Computed values

| Formula | Symmetry | Case | Functional | Remark | Result |
|---|---|---|---|---|---|
| Ru(0001) slab with an ordered (2×2) overlayer of O adatoms in threefold hcp positions (¼ monolayer) | - | C atom (bonded to H, 2 C and Hf; one of 10 alike) of intact adsorbed HfCp2Cl2, coverage 0.99 per nm² | RPBE ΔSCF on r2SCAN+rVV10 geometries | not checked against measurements | core-level C 1s binding-energy shift (relative to C bonded to H, 2 C and Hf in gaseous HfCp2Cl2, after adding the adsorbate-free surface's work function) -1.01 eV |
| non-crystalline As2Se3 | - | reaction As-Se + H2O → As-OH + H-Se of one molecule with one As-Se bond, at one 2.43 Å bond picked as typical, with the attacked As bonded to 3 Se, and the leaving Se to 2 As at an angle of 98° to the bond | r2SCAN on r2SCAN+rVV10 geometries | the same calculation in r2SCAN+rVV10 missed its lab check on reaction energies; a learned potential made the glass | reaction energy relative to the gas-phase molecule and the pristine glass (negative = exothermic) 0.90 eV |
| methylated amorphous SiO2 (a model of SiOCH), with 2.8 Si-CH3 and 1.4 OH per nm² | - | reaction O-H* + Si2H6 → O-SiH3* + SiH4, 1.45 nm² cell | r2SCAN+rVV10 | one patch of a glass that a learned potential made; the slab may have a lower form | interatomic distance across the newly formed Si–O bond in the relaxed product 1.64 Å |
| unsupported (110) nanosheet comprising 6 cationic layers of t-HfO2 (P42/nmc) | - | indexed on a 3.6 × 3.6 × 5.2 Å cell, with 2 NH3 taken up on each face per 26 Å² cell | HSE06 on r2SCAN+rVV10 geometries | not checked against measurements | E(parent bulk) − E(monoclinic P21/c bulk) 154.7 meV per cation |
| Si3H8* dissociation to SiH3SiHSiH3* + H* over Cl-precovered (10.3 nm⁻²), Si-terminated C54-TiSi2(111) | - | 1.36 nm² cell | harmonic transition-state theory on optB88-vdW//rev-vdW-DF2 | the same calculation in rev-vdW-DF2 missed its lab check on clean surfaces' barriers; the surface itself rearranges; the layer rearranges into a lower form than its reference; an adsorbed state may be short-lived; it may split as it lands; the layer has a lower arrangement that the search missed; counts from the reactant's rearranged layer; the top may be too high, as its layer is in a higher form than the reactant's; may include a further rebuilding of the surface | lg(k_fwd/s⁻¹) at 200 °C -10.2; lg(k_fwd/s⁻¹) at 300 °C -6.4; lg(k_fwd/s⁻¹) at 400 °C -3.8 |
| Mo(110), with half a layer of O in threefold hollows (2×1) | - | surface Mo atom (bonded to H, 2 O and 10 Mo; 1.1 Å below the adsorbate-free surface's top heavy atom) beside reacted SiH4 (split into SiH3 (on O) and H (on Mo)), coverage 0.89 per nm² | r2SCAN+rVV10 | other products may be lower | d(Mo–H) 1.99 Å; distance from Mo to its nearest bonded O neighbour 2.04 Å; maximum Mo–O bond length 2.22 Å; shortest Mo–Mo bond 2.65 Å; maximum bond distance r_max(Mo–Mo) 3.20 Å |
| Ge(SiH3)(OH)2-SiH3 + HO2⁻ reaction in aqueous solution (Ge–Si bond oxidation, SiGe cluster model) | - | 1 further explicit water, etchant at 1 mol/L, an alternative to the lowest path found, multistep oxidation | ωB97M-V/SMD//B3LYP-D4 | this method missed its lab check; rough, as a constrained structure stands in for a saddle; with so few waters the separated reactants lie too high, so the etchant seems too reactive; ωB97M-V's barriers for Ge and SiGe are far above those from measured etch rates | maximum Gibbs energy rise from the reactants or any minimum to a later transition state at 25 °C 38.1 kJ/mol |
| a-InGaZnO4 model prepared by cooling at 270 K/ps | - | Ga atom (bonded to 4 O; 3.81 Å from the defect) at an O vacancy holding one H (charge +1; as H on metal; the missing O was bonded to 2 In and 2 Ga; nearest metals Ga at 1.8 Å, In at 2.1 Å, Ga at 2.3 Å, In at 2.5 Å and In at 3.6 Å) | HSE06 on r2SCAN geometries | such values missed their lab check; a learned potential made the glass | C_Q (e²qQ/h) of ⁷¹Ga 19.8 MHz |
| amorphous Si3N4 surface with 4.3 NH2 nm⁻² and 4.3 NH nm⁻² | - | reaction [C5HF6O2]* + RuO4 → [C5HF6O2]O2RuO2* at a full inhibitor layer of hexafluoroacetylacetone (enol) (bound by Hhfac + NH2* → C5HO2F6* + NH3; 1.7 per nm²), 1.16 nm² cell, gas at 10 Pa | transition-state theory on optB88-vdW//r2SCAN+rVV10 | not checked against measurements; its edge-sharing tetrahedra may be unusually reactive; one patch of a glass that a learned potential made; the slab has a lower form; with estimated vibrations | Arrhenius parameter E_a for the rate constant from the adsorbed state at 250 °C 0.51 eV; common logarithm of the forward reaction rate coefficient (per second, from the adsorbed state) at 250 °C 6.9; log₁₀ of the forward reaction rate per surface site (s⁻¹) at 250 °C, back reaction ignored 0.1 |
| wurtzite-structure AlN containing 4.17 at.% calcium and 4.17 at.% germanium relative to total cations | - | stress-free, one quasi-random Al44Ca2Ge2N48 cell, single domain | DFT (PBEsol) | not checked against measurements | piezoelectric coefficient e33 1.55 C m⁻²; piezoelectric coefficient e31 -0.61 C m⁻²; piezoelectric coefficient e15 -0.36 C m⁻²; effective piezoelectric stress coefficient e31,f of a clamped film -1.12 C m⁻² |
| Al(CH3)3I(ads) → Al(CH3)2I(ads) + CH3(ads) on γ-TiAl(110) with Al termination | - | - | r2SCAN+rVV10//rev-vdW-DF2 | the same calculation in rev-vdW-DF2 missed its lab check; only an estimate, as no saddle converged; the slab's lower magnetic state isn't used; a reactant or product has no intact minimum; further bonds break past the saddle | E_TS − E_IS, with the adsorbed reactant as initial state 0.50 eV |
| single Mo atom on freestanding 1T-PtS2 monolayer with two S vacancies at nearest sites on opposite faces | - | - | RPBE on r2SCAN+rVV10 geometries | not checked against measurements; the empty opening is metastable; assumes that the spin changes freely; leaving the opening costs more; a lower state that displaces an atom of the sheet isn't counted | out-of-plane migration barrier through the layer, starting at the deepest site 1.12 eV |
| the gas-phase dissociative ionization e⁻ + PHMe → PMe⁺ + H + 2 e⁻ | - | - | CCSD(T)//ωB97X-D3(BJ) | not checked against measurements | thermochemical threshold at 0 K 12.06 eV |
| alpha-Al2O3 | R-3c | Cu on Al's site, charge 0, spin 1, about C3 symmetry, nucleus: O with 3 Al at 1.84 to 1.95 Å and 1 Cu at 1.93 Å, 1.93 Å from the atom with the most spin, mean of 3 alike | r2SCAN on HSE06 geometries | in a test radical the isotropic part was over 25% off the all-electron value | ¹⁷O Fermi contact term -28.9 MHz; ¹⁷O anisotropic hfi parameter (A∥ − a)/2 -13.3 MHz |
| diamond cubic Si | Fd-3m | As on Si's site next to interstitial F, charge +1, spin 1/2, about Cs symmetry, nucleus: Si with 3 Si at 2.34 to 2.35 Å and 1 As at 2.39 Å, 3.44 Å from the atom with the most spin | DD-PBE0 on HSE06 geometries | this charge is never the stable one; probably depends on the cell's size | N↑ − N↓ in the atom's Voronoi cell 0.022 electrons |
| the aqueous cleavage of the Si-Si bond of Si(OH)3-SiH3 (a cluster model of silicon) by OH⁻ | - | 4 further explicit waters, etchant at 1 mol/L, associative path | LC-ωPBE-D3(BJ)/SMD//B3LYP-D4 | this method missed its lab check; the change with temperature is unreliable | base-10 logarithm of the per-bond Eyring rate in s⁻¹ at 80 °C and an etchant concentration of 1 mol L⁻¹ 4.1 |
| gas-phase reaction Ir(EtCp)(CO)2 → Ir(EtCp)(CO) + CO | - | - | ωB97M(2)//PBE0-D3(BJ) | not checked against measurements; a ground state's spin is unsure | reaction enthalpy for bond cleavage at 298 K 294.6 kJ/mol |
| gaseous NiBr(NH2)⁺ | - | doublet, cation of: amidobromonickel | r2SCAN-D4//ωB97X-D3(BJ) | a ground state's spin is unsure; an electronic state is unsure | E_elec(S = 3/2) − E_elec(S = 1/2) 0.01 eV |
| free pair of neutral carbon and osmium atoms | - | lowest electronic state found, relative to the separate atoms | scalar-relativistic CCSD(T) | not checked against measurements; less sure, as one determinant describes the pair poorly | interatomic potential at 0.7 Å 217.4 eV |
| rutile GeO2 | P42/mnm | Cr on Ge's site | r2SCAN meta-GGA | this charge state isn't settled | nearest-neighbour Cr–O distance, charge state +1 1.85 Å; off-center displacement of Cr (charge state +1) 0.00 Å; nearest-neighbour Cr–O distance, charge state 0 1.89 Å; off-center displacement of Cr (charge state 0) 0.00 Å; nearest-neighbour Cr–O distance, charge state -1 1.94 Å; off-center displacement of Cr (charge state -1) 0.00 Å |
| monoclinic ZrO2 | - | pair made of the O self-interstitial and a H interstitial, charge 0, spin 1/2, about C1 symmetry, nucleus: Zr with 8 O at 2.06 to 2.31 Å, 2.2 Å from the atom with the most spin | HSE06 hybrid DFT | this charge is never the stable one; the isotropic part is numerically unsure by about 3 MHz; the isotropic part lacks core polarization | ⁹¹Zr hyperfine interaction tensor eigenvalue closest to zero 13.6 MHz; ⁹¹Zr principal hyperfine coupling constant of intermediate magnitude 14.8 MHz; A(⁹¹Zr) principal value (largest in magnitude) 16.6 MHz |
| isolated Cu_ad on Ti(0001) (biaxial tension, ε = 1.5%) | - | - | r2SCAN+rVV10 | this method missed its lab check on metal adatoms | adatom binding energy relative to the free atom (negative = bound) -3.601 eV |
| the reaction Ta(CH3)2* → Ta(CH2)(CH3)* + H* on Al-terminated Al3Ta(110) | - | - | RPBE//rev-vdW-DF2 | this method puts whole depositions too far uphill | surface reaction energy ΔE, each adsorbate in its own cell 0.49 eV |
| gaseous Ti(MeCp)F3 | - | name: trifluoro(methylcyclopentadienyl)titanium | ωB97M-V without VV10//ωB97X-D3(BJ) | not checked against measurements | mean electronic polarisability at zero frequency 14.3 Å^3 |